P_N (site 1 of 2) in Sc₂Hf₃NbN₆ (C2/m) (substituted fraction x = 1/18) was studied in PBEsol, where its ΔE_sub equals 3.5 eV.
Hf3Ir3Co3Al2In (Imm2) was studied in AM05, where its magnetic moment per atom equals 0.2 Bohr magnetons per atom.
Within r2SCAN+D3(BJ), neutral Seᵢ in TaMo₂S₃Se₃ (Cm) (27-atom simulation cell) is found to have a maximum host-atom displacement of 1.097 angstrom.
Within MACE-MPA-0 (machine-learned potential), Ba₃Mn₃Zn₃Se₈S (P1) (middle one of the dopant pairs) (remark: not the ground state) is found to have an E_int of the pair (< 0 for attraction) of -0.030 eV.
Neutral V_Ti (next to 6 Ag and 8 Ti) in Ti₃Ag₄ (I4/mmm) (35-atom simulation cell) was studied in PBEsol, where its N(E) within ~0.4 eV of E_F equals 0.804 states/eV per atom, its spin polarisation in the vicinity of the Fermi level equals 6.25 %, its total spin moment m_s of the cell equals 4.316 Bohr magnetons and its maximum site-projected spin moment equals 0.620 Bohr magnetons.
Within vdW-DF2, SrAuP(11-20) (P-6m2) (6.4 Å thin film) (remark: doubtful) is found to have a work function Φ of 3.4 eV.
Within HSEsol, the (100) surface of CuMoO4-III (P-1) (4.6 Å film) (remark: not the ground state) is found to have a maximum site-projected spin moment of 0.376 Bohr magnetons.
As_Se (site 1 of 5) in Nb₂Mo₂S₃Se₅ (Cm) (substituted fraction x = 1/15) was studied in rVV10 (remark: doubtful: the cell isn't fully relaxed), where its N(E) within ~0.4 eV of E_F equals 0.521 states/eV per atom.